{"formula": "K3ScCr2Se6", "sg": "#12", "xc": "DFT (r2SCAN)", "nearest neighbours (Cr–Se) [Å]": 2.60, "nearest neighbours (Sc–Se) [Å]": 2.71, "nearest neighbours (K–Se) [Å]": 3.19}
{"formula": "NaSn2VCl8", "sg": "#10", "xc": "r²SCAN+U+rVV10", "nearest neighbours (V–Cl) [Å]": 2.34, "nearest neighbours (Sn–Cl) [Å]": 2.68, "nearest neighbours (Na–Cl) [Å]": 2.69}